Computed values

Se-site P (P_Se) (site 2 of 5) in In₇GaTe₃Se₅ (space group No. 156) (1 out of 15) was studied in r2SCAN+D3(BJ), where its lattice constant a equals 4.111 Å, its cell length c equals 33.97 Å, its doped-site bond distance d_avg, averaged over the 3 nearest neighbours equals 2.522 Å and its atomic volume change ΔΩ/Ω_0 equals -0.778 %.
Within DFT-PBEsol, a (110)-oriented surface of Y₃CoTe (space group No. 11) (6.9 Å thick layer) is found to have a calculated energy band gap of 0.00 eV.
Within DFT-PBEsol, MgCoSn (space group No. 129) is found to have a volume per atom of 17.8 Å³/atom.
A (001)-oriented surface of PdAgO₂ (space group No. 10) (19.6 Å thick layer) was studied in MS0, where its calculated energy band gap equals 0.00 eV.
MgTiIrGa (space group No. 216) was studied in DFT-r2SCAN (remark: doubtful), where its CBM effective mass equals 1.30 m0.
A sheet of HfTiSe4 (space group C2/m) (2 layers) was studied in r2SCAN+D3(BJ), where its electron affinity (EA) equals 5.42 eV.
Within DFT-PBEsol, Zn₄Cd₆SeSTe₈ (space group No. 1) is found to have a harmonic average of the effective mass of holes over crystal directions of 0.160 m0 and an excess enthalpy over a mechanical mixture of Cm Zn₂Cd₃SeTe₄ and Cm Zn₂Cd₃STe₄ of 0.166 meV atom⁻¹.
Within DFT-r2SCAN, Sr-site La (La_Sr) in Ba₃SrPt (space group No. 166) (1 out of 7) is found to have a mean density of states in a window of roughly ±0.4 eV centred on E_F of 0.790 states/eV per atom.